Calculated properties

Compound	Space group	System	Functional	Remark	Surface energy [J/m²]
SrLaTeSe	R3m	(11-20) surface, 8.8 Å film	hybrid DFT (HSE06)	doubtful: it includes the strain energy of another functional's geometry	0.7
B2 LiTl	-	(110) surface, 21.7 Å film	MACE-MPA-0 (machine-learned potential)	-	0.4
AgCuAl	P21/m	(001) surface, 8.2 Å film	SOGGA	doubtful: it includes the strain energy of another functional's geometry	1.6
CsSnBi	P6_3mc, No. 186	(11-20) surface, 9.2 Å film	HSEsol	doubtful: it includes the strain energy of another functional's geometry	0.4
Ni2In2Bi	P3m1, No. 156	(11-20) surface, 6.6 Å film	hybrid DFT (HSE06)	doubtful: it includes the strain energy of another functional's geometry	0.7
UFeSi	Pnma, No. 62	(010) surface, 7.7 Å film	DFT (PBEsol)	-	2.0
MgCuP	P6_3mc, No. 186	(10-10) surface, 10.2 Å film	DFT (PBEsol)	doubtful: the cells may differ in a second way, such as a distortion that only some of them made, so their differences needn't come from the stated change	1.1
Co3Pt5	P4/mmm, No. 123	(110) surface, 3.8 Å film	hybrid DFT (HSE06)	doubtful: it includes the strain energy of another functional's geometry	2.1
MnFe2Ni	P4mm, No. 99	(110) surface, 5.2 Å film	HISS	doubtful: it includes the strain energy of another functional's geometry	0.1
CeAgGe	P6_3mc, No. 186	(11-20) surface, 9.0 Å film	PBEsol+D3(BJ)	doubtful: it includes the strain energy of another functional's geometry	1.8
LaY4Au5	P4/mmm	(110) surface, 5.0 Å film	HISS	doubtful: it includes the strain energy of another functional's geometry	1.0
V2MoMn	F-43m, No. 216	(110) surface, 4.2 Å film	SevenNet-0 (machine-learned potential)	-	2.9
Ta6Al7	R-3m, No. 166	(10-11) surface, 4.4 Å film	PET-OMat-S (machine-learned potential)	-	2.0
ordered In0.25Al0.75Sb	R3m, No. 160	(11-20) surface, 11.1 Å film	PET-OMAD-S+D3(BJ) (machine-learned potential)	-	0.8
HfTa2MoC4	C2/m, No. 12	(010) surface, 7.9 Å film	rMS-RPBEl	doubtful: it includes the strain energy of another functional's geometry	3.1
CaScPt2Al	I-4m2, No. 119	(100) surface, 10.4 Å film	HSEsol	doubtful: it includes the strain energy of another functional's geometry	1.3
Co2PdNi	P-6m2	(11-20) surface, 7.7 Å film	DFT (PBEsol)	-	2.2
RuAgCu2	P3m1	(11-20) surface, 8.0 Å film	DFT (LDA)	doubtful: it includes the strain energy of another functional's geometry	2.1
La3Bi2Te	P-3m1	(11-20) surface, 4.6 Å film	DFT (PBEsol)	-	0.8
LaPdSb2	P4/nmm, No. 129	(100) surface, 9.0 Å film	PET-MAD-S 1.6 (machine-learned potential)	-	0.8
Ca4N2BrI	R-3m, No. 166	(11-20) surface, 5.6 Å film	hybrid DFT (HSE06)	-	0.8
ordered Zr0.5Ti0.5Si2	P-1, No. 2	(010) surface, 10.0 Å film	DFT (PBEsol)	-	1.9
Co5Te6	R-3, No. 148	(10-11) surface, 16.2 Å film	DFT (PBEsol)	-	0.7
InSn3Se4	P4/mmm, No. 123	(110) surface, 14.8 Å film	PET-OMat-S (machine-learned potential)	-	0.2